{"formula": "Ba3Sn2P4", "sg": "P21/c", "xc": "r²SCAN+rVV10", "net moment [μB/atom]": 0.00}
{"formula": "monoclinic BaTe₃O₇", "sg": "P2₁/c", "xc": "r²SCAN, without spin-orbit coupling, over all directions", "mean electron mass [m_e]": 2.65}
{"formula": "zinc-blende BePo", "xc": "full matrix elements in PBEsol, on HSE06's bands", "hole mobility from full matrix elements [cm²/(V s)]": 820}
{"formula": "(103)-oriented tetragonal Ag₆Pb₃ZnFe₂S₁₂ surface", "sg": "I-4", "xc": "DFT (r2SCAN)", "surface energy [J/m2]": 0.37}
{"formula": "(001)-oriented tetragonal Y₅ZnTe₄ surface", "sg": "I4/m", "xc": "DFT (r2SCAN)", "surface energy [J/m2]": 0.52}
{"formula": "tetragonal Ce₂Ni₃ZnSi₄", "sg": "P-4m2", "xc": "DFT (r2SCAN)", "energy of formation [eV/atom]": -0.76}
{"formula": "orthorhombic Ba₅In₄Te₄S₇", "sg": "Imm2", "xc": "Boltzmann equation in r²SCAN", "share of the lattice thermal conductivity that is tunnelling between modes at 300 K by the Boltzmann equation in r2SCAN [%]": 10.27, "ratio of the best direction's lattice thermal conductivity to the worst's at 300 K by the Boltzmann equation in r2SCAN": 2.96, "lattice thermal conductivity in its worst direction at 300 K by the Boltzmann equation in r2SCAN [W/(m K)]": 0.65, "mean width of the phonons, as a share of their frequency, at 300 K by the Boltzmann equation in r2SCAN [%]": 2.27, "mean lattice thermal conductivity at 300 K by the Boltzmann equation in r2SCAN [W/(m K)]": 1.16}
{"formula": "MgInGaTe4", "sg": "I-4", "case": "temperature: 300", "xc": "Boltzmann equation in the hybrid HSE06", "mean lattice thermal conductivity at 300 K by the Boltzmann equation in HSE06 [W/(m K)]": 4.79, "lattice thermal conductivity in its worst direction at 300 K by the Boltzmann equation in HSE06 [W/(m K)]": 3.16, "ratio of the best direction's lattice thermal conductivity to the worst's at 300 K by the Boltzmann equation in HSE06": 1.77, "mean width of the phonons, as a share of their frequency, at 300 K by the Boltzmann equation in HSE06 [%]": 0.90, "share of the lattice thermal conductivity that is tunnelling between modes at 300 K by the Boltzmann equation in HSE06 [%]": 1.00}
{"formula": "tetragonal KCu₄Se₃", "sg": "P4/mmm", "xc": "DFT (PBEsol)", "phonon-limited resistivity at 300 K along the best direction [μΩ cm]": 57.12, "ratio of the highest to the lowest resistivity by direction": 4.46, "phonon-limited resistivity at 77 K by Ziman's formula [μΩ cm]": 16.85, "rise of the phonon-limited resistivity with temperature at 300 K [% per K]": 0.343, "Drude lifetime of the electrons at 300 K [fs]": 11.5, "plasma energy in PBEsol [eV]": 2.35}
{"formula": "triclinic Ba₃Ga₄O₉", "sg": "P-1", "xc": "DFT (r2SCAN)", "density [g/cm³]": 5.17, "energy above competing phases [meV/atom]": -19, "cohesive energy [eV/atom]": 5.22}
{"formula": "hexagonal WRu₃", "sg": "P6₃/mmc", "xc": "DFT (PBEsol)", "resistivity at 300 K of a square wire 8 nm wide [μΩ cm]": 19.7}
{"formula": "orthorhombic La₂Te", "sg": "Pnma", "case": "wavelength: 633, thickness: 10", "xc": "DFT (PBEsol)", "yellowness b*": 21.8, "chroma C*": 24, "share of sunlight that a flat surface absorbs [%]": 43, "transmittance of daylight through a film 10 nm thick [%]": 52, "width of the hyperbolic range of photon energy [eV]": 0.00, "contrast of the reflectance between polarisations at 633 nm [points]": 4}
{"formula": "Ir4Cu", "sg": "I4/m", "xc": "r²SCAN, intrinsic part, bands filled at 300 K", "spin Hall conductivity in r2SCAN with the spin along its own flow [ħ/e S/cm]": 243, "spin Hall conductivity in r2SCAN [ħ/e S/cm]": 322}
{"formula": "monoclinic CdZn₂S₃", "sg": "Cc", "xc": "hybrid DFT (HSE06)", "volume [Å³/atom]": 21.6}
{"formula": "cubic LiMg₃Pb₂", "sg": "Pn-3m", "xc": "DFT (PBEsol)", "phonon-limited resistivity at 300 K along the best direction [μΩ cm]": 35.42, "ratio of the highest to the lowest resistivity by direction": 1.00, "phonon-limited resistivity at 77 K by Ziman's formula [μΩ cm]": 6.25, "rise of the phonon-limited resistivity with temperature at 300 K [% per K]": 0.360, "Drude lifetime of the electrons at 300 K [fs]": 8.8, "plasma energy in PBEsol [eV]": 3.96}
{"formula": "KUO3", "sg": "Pm-3m", "xc": "Boltzmann equation in the hybrid HSE06", "share of the lattice thermal conductivity that is tunnelling between modes at 300 K by the Boltzmann equation in HSE06 [%]": 5.54, "mean width of the phonons, as a share of their frequency, at 300 K by the Boltzmann equation in HSE06 [%]": 3.49}